Simulation summary

formula & space group & case & functional & remark & result \\
\hline
reaction Ir(CH2CHCH2)(CO)3(g) + 19/2 O3(g) → Ir(s) + 6 CO2(g) + 2 H2(g) + 19/2 O2(g) + 1/2 H2O(g) & - & - & rev-vdW-DF2 & this method missed its lab check, putting depositions too far uphill & reaction energy (electronic) -33.31 eV; Gibbs free energy change at 200 °C for gaseous reactants and products each at 1 bar -38.03 eV; Gibbs free energy change at 300 °C for gaseous reactants and products each at 1 bar -38.98 eV; Gibbs free energy change at 400 °C for gaseous reactants and products each at 1 bar -39.92 eV \\
In-Ga-Zn oxide (amorphous, 2:1:1 metal atomic ratio) & - & O atom (neighbours Ga at 1.91 Å (which has 4 O), In at 2.21 Å (5 O), In at 2.22 Å (6 O), In at 2.29 Å (6 O); 3.23 Å from the defect) at an O vacancy holding one H (charge 0; as H on metal; the missing O was bonded to 2 In and 1 Ga; nearest metals In at 1.7 Å, Ga at 2.0 Å, In at 2.2 Å, Zn at 3.8 Å and In at 3.9 Å) & HSE06 on r²SCAN geometries & a learned potential made the glass; it may ionize in a larger cell; this form is never the stable one in HSE06 & s-projected atomic spin population (PAW sphere) 0.009 electrons; spin-up minus spin-down p occupancy of the atom's PAW sphere 0.065 electrons \\
molybdenum monophosphide & P$\bar{6}$m2, no. 187 & freestanding [2$\bar{1}$$\bar{1}$0]-oriented nanowire, 1.91 nm in diameter,, 64 atoms/cell, cell formula Mo$_{32}$P$_{32}$, 300 K, I ∥ wire axis & RPBE on rescaled r²SCAN geometries & not checked against measurements & ballistic Landauer conductance 15.2 G₀; ballistic conductance per unit cross-sectional area 0.409 ×10¹⁵ S/m²; (G$_{bal}$/A)/(G$_{bal}$/A)_bulk 0.677; σ/σ$_{bulk}$ in the constant relaxation time approximation with τ = τ$_{bulk}$ 0.313; relative contribution of the majority spin channel to the total ballistic conductance 51 % \\
monoclinic As2Se3 & P21/c & Te on Se's site, on the 4e site with 2 As neighbours at a mean 2.45 Å & r²SCAN+rVV10 & - & Q$_{Bader}$(Te), q = 0 0.00 e \\
monoclinic HfO2 & P21/c & Sn on Hf's site next to Sr on Hf's site, charge -1, spin 1/2, about C1 symmetry, nucleus: Hf with 7 O at 2.04 to 2.21 Å, 2.17 Å from the atom with the most spin & r²SCAN on HSE06 geometries & this charge is never the stable one & spin-up minus spin-down electron count in the atom's Voronoi cell -0.006 electrons \\
GaAlAs2 (P-4m2) with Si on 6.25% of the Ga sites (6.8×10²⁰ cm⁻³) & - & ordered alloy, periodic array of neutral dopants, at the undoped r2SCAN lattice, no spin-orbit coupling & LAK on r²SCAN geometries & the same calculation in HSE06 missed its lab check & c-axis optical effective mass of the undoped host at the same electron density in the rigid-band approximation 0.395 m_e; optical effective mass normal to c of the undoped host at the same electron density in the rigid-band approximation 0.337 m_e \\
BCl$_{2}$F + HF → BClF$_{2}$ + HCl (gas-phase protonolysis) & - & - & r²SCAN-D4//ωB97X-D3(BJ) & - & enthalpy change of the reaction at 298 K -65.9 kJ mol⁻¹ \\
gold dialuminide & Fm$\bar{3}$m, no. 225 & freestanding 0.35-nm-thick (111)-oriented thin film, 3 atomic planes, Al termination top and bottom, bulk-truncated d$_{12}$(Al–Au) = 0.87 Å, 300 K, I ∥ [1$\bar{2}$1] & r²SCAN & not checked against measurements & ballistic conductance per width G/W at -0.2 eV relative to the Fermi level 4.50 G₀/nm; ballistic conductance per width G/W at -0.1 eV relative to the Fermi level 4.48 G₀/nm; ballistic conductance per width G/W at +0.1 eV relative to the Fermi level 4.30 G₀/nm; ballistic conductance per width G/W at +0.2 eV relative to the Fermi level 3.79 G₀/nm \\